Simulation summary

Compound & Space group & Case & Theory & Result \\
\hline
Ta2Si3C4Ge & I-4m2 & - & r²SCAN & lowest optical phonon at the zone centre (negative if imaginary) 58.92 cm⁻¹ \\
SrRhF₆ & R3̄ & - & SevenNet-l3i5 (machine-learned potential) & bulk modulus 15 GPa \\
CsKAuP & P2₁/m & P = 2 GPa & r²SCAN & lattice constant a 6.115 Å; lattice constant b 6.128 Å; lattice constant c 6.591 Å; density 5.652 g/cm³; mean distance to the nearest neighbour 2.897 Å \\
magnesite (magnesium carbonate) & R3̄c & P = 5 GPa & DD-r2SCANH & calculated band gap 9.5 eV \\